Formula	Symmetry	System	Functional	Remark	Result
the gas-phase dissociation SnFCl3⁻ → SnCl3⁻ + F	-	-	ωB97M-V//ωB97X-D3(BJ)	not checked against measurements	dissociation energy at 0 K 3.00 eV
ionizing collision of an electron with a free LuOF molecule producing LuF + O⁺ + 2e	-	-	CCSD(T)//ωB97X-D3(BJ)	not checked against measurements	thermochemical threshold at 0 K 18.51 eV
reaction ScCp3* → Sc(cyclo[CCHCHCHCH])Cp2* + H* on Al/Sc-terminated Al3Sc(111)	-	-	harmonic transition-state theory on RPBE//rev-vdW-DF2	the surface itself rearranges; a lower path, on which other bonds change too, may exist	log₁₀(k_−1/s⁻¹), reverse step, per site with θ = 1 for each reacting adsorbate, T = 300 °C 3.5
Ni(cyclo[CCHCHCHCH]) adsorbed on Ni/Si-terminated NiSi(010) (axes b < a < c)	-	-	optB88-vdW//rev-vdW-DF2	the same calculation in rev-vdW-DF2 missed its lab check	formation energy referenced to solid Ni and gas-phase CH4 and H2 4.70 eV
clean W(110) surface	-	Mo(CO)6 adsorbed on a full inhibitor layer of isopropanol (bound by iPrOH → C3H7O* + ½ H2; 4.0 per nm²), 1.48 nm² surface unit cell	transition-state theory on optB88-vdW//r2SCAN+rVV10	not checked against measurements; it binds more strongly between the inhibitors; with estimated vibrations	log10 of the first-order rate constant for molecular desorption in s⁻¹ at 150 °C 10.7; log10 of the first-order rate constant for molecular desorption in s⁻¹ at 250 °C 11.8; log10 of the first-order rate constant for molecular desorption in s⁻¹ at 350 °C 12.6
Si2N2O	Cmc2_1, orthorhombic	C–C defect pair (C_N–C_N), charge 0, C1 symmetry, atom: one of the defect's two C, with 3 Si as neighbours	HSE06 at r2SCAN's lattice	-	Einstein wavenumber ν̃_E in the stiffest direction with the remaining atoms held fixed 922 cm-1
methyl-terminated amorphous SiO2 with residual OH (2.8 Si-CH3 and 1.4 OH per nm²), a model of SiOCH	-	reaction O-H* + Ru(cymene)(chd) → O-Ru(cymene)(chd·H)* (Ru(cymene)(chd) = (1,3-cyclohexadiene)(p-cymene)ruthenium) at a full inhibitor layer of acetic acid (bound by AcOH + OH* → C2H3O2* + H2O; 0.7 per nm²), 1.45 nm² slab cell, gas phase at 10 Pa	transition-state theory on rev-vdW-DF2//r2SCAN+rVV10	not checked against measurements; from a constrained structure, not a true saddle; one patch of a glass that a learned potential made; the slab may have a lower form; with estimated vibrations	Arrhenius activation energy for reaction from the adsorbed state (250 °C) 1.96 eV; lg(k/s⁻¹) for the reaction starting from the adsorbed state, 250 °C -7.0; common logarithm of the rate coefficient for the reverse process (per second) at 250 °C 0.8; log10 of the forward rate per site in s⁻¹ at 250 °C, ignoring the reverse reaction -16.2
GaN, layered hexagonal, buckling suppressed by constraint, Yb dopant on 4.17% of cation sites	-	cell and ions relaxed to zero stress, single Ga46Yb2N48 SQS cell	HSE06 on r2SCAN+rVV10 geometries	this method missed its lab check; 4f levels left out	calculated energy band gap (counting any defect levels) 2.66 eV
one NO molecule on free-standing monolayer h-BN with a triangular nine-atom hole (six B and three N) whose 9 rim atoms each carry one H	-	-	HSE06-D3(BJ) on r2SCAN+rVV10 geometries	r2SCAN+rVV10 missed its lab check on the few such cases measured	adsorption energy (in its physisorption well on the way out, negative if bound) -0.175 eV; adsorption energy (in its physisorption well on the way in, negative if bound) -0.150 eV
CH3C(CH2)CH2 on the (10-11) surface of ruthenium	-	-	rev-vdW-DF2	this method missed its lab check	formation energy w.r.t. CH4(g) + H2(g) 1.75 eV
gas-phase reaction Al(C2H5)I2 → AlHI2 + C2H4	-	-	transition-state theory on r2SCAN-D4//PBE0-D3(BJ) with Lindemann falloff	the same calculation in ωB97M-V missed its lab check on main-group rates; the saddle lies below the separated products	log10 of the rate constant in s⁻¹ at 300 °C in 100 Pa of N2 0.3
bixbyite In2O3	-	Ge–C defect pair (Ge_In–C_O), charge +3, C1 symmetry, local vibrational mode: the 2nd highest of 4, mainly a stretch of O-C	RPBE at r2SCAN's lattice	its lab check passed, but had no case like this	wave number within the harmonic approximation 1289 cm-1
InGaZnO4 in a low-density amorphous state at 5.24 g/cm³	-	O atom (bonded to 2 In, 1 Ga and 1 Zn at 1.89 to 2.31 Å), defect-free, melt-quenched sample 7	HSE06 on r2SCAN geometries	such values missed their lab check; a learned potential made the glass; the sign means little, as η is near 1	electric quadrupole coupling constant C_Q of the O-17 nucleus -2.09 MHz
amorphous In-Zn mixed oxide with a molar In-to-Zn ratio of 1:3	-	Zn atom (neighbours O at 1.96, 1.96, 2.14, 2.25 and 2.45 Å; H at 2.00 Å; nearest metal Zn at 2.74 Å; 2.0 Å from the defect) at interstitial H (charge 0; as H on metal; nearest metals Zn at 1.7 Å, Zn at 2.0 Å, Zn at 2.2 Å, Zn at 2.7 Å and Zn at 2.8 Å)	LAK on r2SCAN geometries	a learned potential made the glass; the structure isn't a minimum in HSE06; this form is never the stable one in HSE06	s-orbital spin population in the atom's PAW sphere -0.006 electrons; p-electron spin moment of the atom within its PAW sphere -0.001 electrons; local d spin magnetization in the PAW sphere 0.015 electrons
Se_Sn point defect in unsupported puckered 2D SnSe	-	-	r2SCAN+rVV10	one charge is never the lowest in HSE06 (negative U); such values missed their lab check	(2+/1+) defect level above the top of the valence band -0.25 eV; (2+/1+) defect level below the bottom of the conduction band 1.63 eV; ε(+2/+1) vs. vacuum -4.90 eV
otherwise H-terminated Si(110)	-	reaction GeH3CH3(g) → GeH2CH3* + H* (dissociative adsorption) at two bonded surface atoms (bare Si and bare Si), surface cell area 1.25 nm²	transition-state theory on rev-vdW-DF2//r2SCAN+rVV10	r2SCAN+rVV10 missed its lab check on barriers	log10 k (s⁻¹) for barrier crossing from the adsorbed state, 800 °C 10.4; log10 k (s⁻¹) for barrier crossing from the adsorbed state, 1000 °C 10.8
bare Mo(110)	-	Cl atom (bonded to Ti, and to Mo of the surface; one of 2 alike) of intact adsorbed TiCl4, coverage 0.89 per nm²	r2SCAN ΔSCF on r2SCAN+rVV10 geometries	its lab check passed, but had no case like this; partly dissociated, with a bond stretched by over 18%; at best metastable, as a reacted form is lower	Cl 2p3/2 core-level binding energy relative to E_F (calibrated against one experimental peak) 198.92 eV
gas-phase dissociative ionization e⁻ + SH(NEt2) → S(NEt2)⁺ + H + 2 e⁻	-	-	CCSD(T)//ωB97X-D3(BJ)	not checked against measurements	thermochemical threshold at 0 K 10.30 eV
CuAu-I ordered InGaAs2	P-4m2	interstitial H next to interstitial H, In and Ga in alternate (001) planes (the real alloy is mostly random), charge 0	r²SCAN	such values missed their lab check; one k-point can split like atoms by about 0.3 eV	mean initial-state As 3d binding energy shift of 4 atoms at 2.7 Å from the defect centre, relative to the pristine crystal 0.00 eV; mean initial-state As 3d binding energy shift of 4 atoms at 4.8 Å from the defect centre, relative to the pristine crystal 0.01 eV
isolated system of one neutral iron atom and one neutral xenon atom	-	lowest-energy electronic solution found, head-on encounter, energy as E_CM	scalar-relativistic MP2	not checked against measurements; less sure, as one determinant describes the pair poorly	r_min(E = 1 eV) 2.486 Å; r_min(E = 100 eV) 1.113 Å
gas-phase reaction NiCp2 + NH3 → NiCp(NH2) + CpH	-	-	transition-state theory on ωB97M-V//PBE0-D3(BJ)	not checked against measurements; the barrier from the reactants' complex may be much higher	log10 of the reaction frequency per molecule (s⁻¹) in 100 Pa of co-reactant at 200 °C -11.9; log10 of the reaction frequency per molecule (s⁻¹) in 100 Pa of co-reactant at 300 °C -9.2; log10 of the reaction frequency per molecule (s⁻¹) in 100 Pa of co-reactant at 400 °C -7.3
the reactant complex of the gas-phase ligand exchange WCl5 + Zn(C2H5)2 → W(C2H5)Cl4 + Zn(C2H5)Cl	-	doublet	ωB97M-V//ωB97X-D3(BJ)	not checked against measurements; strong spin-orbit coupling is left out	relative enthalpy ΔH at 298 K (isolated reactants taken as zero) -23.6 kJ mol⁻¹
uncharged aqueous species [Cu(NO3)2(H2O)4]	-	octahedral, doublet, ligand bound by 2 O; ligand, in any protonation state: nitrate	B3LYP-D4/C-PCM with no outer waters	-	O-H bond distance (most positive H) 0.972 Å; E_ZPE 340.9 kJ mol⁻¹; number of atoms coordinated to Cu 6
m-HfO2 (011) slab in vacuum (P21/c, 8 cation layers)	-	2 O per face in a 37 Å² surface unit cell, each replaced with 2 F	r2SCAN+rVV10	not checked against measurements	d_1,2 (cation layers numbered from the surface, mean of both surfaces) 1.566 Å; d_2,3 (cation layers numbered from the surface, mean of both surfaces) 2.117 Å; d_3,4 (cation layers numbered from the surface, mean of both surfaces) 1.554 Å; d_4,5 (cation layers numbered from the surface, mean of both surfaces) 2.132 Å
Pt(111)/wz-Al0.67Sc0.33N(0001)/Pt(111) heterostructure under short-circuit conditions	-	8 cation planes thick, ordered alloy with zigzag chains of the rarer cation, fcc Pt strained to fit the film, abrupt single-domain model, with Si in place of all the outermost cations at its top interface, at the bottom electrode	r2SCAN+rVV10	this method missed its lab check; an electrode reconstructed; includes any change in the interface's bonding	ferroelectric modulation of the electron barrier height (polarisation away from minus towards the electrode) -0.41 eV; thick-film-scaled change in the interfacial barrier E_C − E_F on ferroelectric switching (P away from minus toward the electrode) -0.39 eV; λ_eff -0.016 Å
V2N	P-31m	H trapped at a vacancy of V, H next to 5 V and 2 N	r²SCAN	-	Bader charge on H -0.57 e; QTAIM atomic basin volume of H 5.0 Å^3
the aqueous equilibrium [NbOCl2(OH)2(H2O)]⁻ ⇌ [NbOCl2(OH)3]²⁻ + H⁺	-	-	ωB97M-V/SMD//B3LYP-D4 with 12 explicit outer waters plus a DLPNO-CCSD(T) correction found without them	the same calculation in ωB97M-V/SMD missed its lab check; the method's mean absolute error on like measurements is 1.9 log units	pK_a at 25 °C 5.1
RhLi4H4	I4/m, tetragonal	after r2SCAN structural relaxation	HSE06 + Boltzmann transport with a constant mean free path	the same calculation in r2SCAN missed its lab check; a component's sign depends on the scattering that is assumed	ordinary low-field Hall coefficient R_H for B ∥ a at 295 K (negative for electrons) -0.554 ×10⁻¹⁰ m³/C; initial slope dρ_H/dB of the ordinary Hall resistivity at 295 K for B ∥ c (negative if electron-like) -9.97 ×10⁻¹⁰ m³/C; direction-averaged ordinary low-field Hall coefficient R_H at 295 K (negative for electrons) -3.69 ×10⁻¹⁰ m³/C
the gas-phase dissociative electron attachment e⁻ + SiMe2(NC4H8) → SiMe2 + NC4H8⁻	-	ligand: pyrrolidino	B2GP-PLYP-D3(BJ)//ωB97X-D3(BJ)	not checked against measurements	thermochemical threshold at 0 K 2.42 eV
van der Waals stack of 4 MoSe2 monolayers arranged as AbA/BcB/CbC/BaB	-	stacking order: bottom → top, anions: uppercase	HSE06 on r2SCAN+rVV10 geometries	not checked against measurements	mean on-site electrostatic potential of layer 2 with respect to that of layer 1 (layers labeled from the bottom) -38.1 mV; mean on-site electrostatic potential of layer 3 with respect to that of layer 2 (layers labeled from the bottom) -1.4 mV; mean on-site electrostatic potential of layer 4 with respect to that of layer 3 (layers labeled from the bottom) -53.0 mV
amorphous Si3N4 with 4.3 NH2 and 4.3 NH per nm²	-	reaction [C5H7O2]* + Ru(PhEt)(Et-chd) → [C5H7O2]Ru(PhEt)* + Et-chd (Ru(PhEt)(Et-chd) = (1-ethyl-1,4-cyclohexadiene)(ethylbenzene)ruthenium) at a full inhibitor layer of acetylacetone (enol) (bound by Hacac + NH2* → C5H7O2* + NH3; 3.4 per nm²), 1.16 nm² cell, gas at 10 Pa	transition-state theory on HSE06-D3(BJ)//r2SCAN+rVV10	not checked against measurements; crowded by its periodic images; from a constrained structure, not a true saddle; its edge-sharing tetrahedra may be unusually reactive; one patch of a glass that a learned potential made; the products lie above the transition state; the slab has a lower form; with estimated vibrations	base-10 logarithm of the per-site net rate in s⁻¹ at 150 °C, assuming no competing reactions -26.0; base-10 logarithm of the per-site net rate in s⁻¹ at 250 °C, assuming no competing reactions -21.0; base-10 logarithm of the per-site net rate in s⁻¹ at 350 °C, assuming no competing reactions -17.6
amorphous In-Ga mixed oxide with a molar In-to-Ga ratio of 1:1	-	O atom (bonded to 2 In and 1 Ga; 3.02 Å from the defect) at an O vacancy (charge +2; the missing O was bonded to 1 In and 2 Ga; nearest metals Ga at 1.7 Å, Ga at 1.8 Å, In at 2.1 Å, Ga at 3.0 Å and Ga at 3.2 Å)	HSE06 on r2SCAN geometries	such values missed their lab check; a learned potential made the glass	electric quadrupole coupling constant C_Q of the O-17 nucleus 6.26 MHz